crystal	symmetry	system	theory	remark	result
InGaSTe	-	freestanding sheet	HSE06	doubtful	electron affinity 4.18 eV
triclinic NbS3	-	vanadium replacing niobium (site 1 of 2), 1 out of 8	r2SCAN	doubtful: it includes the strain energy of another functional's geometry	substitution energy 0.87 eV
HP2-SiS2	P21/c, No. 14	Rh_Si defect (site 3 of 3), 1 out of 12	PBEsol+SOC	-	net spin moment of the cell 0.997 μB; largest spin moment on one atom 0.411 μB; largest orbital moment on one atom, in size 0.003 μB
MgCd2SSe2	Cmc21	(100) surface, 18.9 Å film	HSE03	-	calculated band gap 2.52 eV
K2Na3AuO4	C2/m, No. 12	-	r²SCAN0	-	calculated widest gap near the Fermi level 4.284 eV; calculated gap between filled and empty levels 4.284 eV
Hf3Cu4Si4	C2/m	neutral Cu-on-Hf antisite (6-fold site), 33-atom cell, from the pure elements	PET-OMAD-S (machine-learned potential)	-	formation energy 2.79 eV
Ag3Cu	P4/mmm, No. 123	(110) face, film thickness 4.0 Å	r²SCAN+SOC	doubtful	work function 4.46 eV
CuGa2AsTe2	I-4m2, No. 119	-	PBEsol	-	bulk modulus 59 GPa
CdIn2SiAs4	I-42m, No. 121	-	r2SCAN	-	hole mass (harmonic mean over directions) 0.120 m_e; shear modulus (Hill average) 31.51 GPa; Young's modulus (Hill average) 80.95 GPa; elastic constant C11 93.10 GPa; elastic constant C12 46.77 GPa; elastic constant C13 49.83 GPa
Pd6AuAg	P4/mmm, No. 123	neutral Pd_Ag defect, supercell size: 32 atoms	r2SCAN	-	mean outward shift of the defect site's first shell of neighbours -0.015 Å; largest shift of a host atom 0.017 Å
Na2ZrCl6	R-3, No. 148	freestanding sheet, number of layers: 4	HSE06+D3(BJ)	-	electron affinity 3.94 eV
YRu2Zn2C	P4/mmm	neutral H interstitial, 24-atom cell	r2SCAN	-	density of states within about 0.4 eV of the Fermi level 0.408 states/eV per atom
CaZnAsH	R-3m, No. 166	(11-20) face, film thickness 10.2 Å	HISS	doubtful: it includes the strain energy of another functional's geometry	surface energy 0.72 J/m2
Ru2Si	C2/m	(001) surface, 5.4 Å film	r2SCAN	-	mean distance to the nearest neighbour 2.368 Å; distance between the film's outermost nuclei 3.603 Å; shortest distance between two atoms 2.327 Å
Hf3Ta4NbC8	Cm, No. 8	N_C defect (site 2 of 8), 1 out of 24	r2SCAN	-	density of states within about 0.4 eV of the Fermi level 0.269 states/eV per atom
Ag2CrO2	-	film, in (10-10) orientation,, thickness ≈ 10 Å, Na substituted for the outermost Ag	HSE06	-	calculated band gap 0.00 eV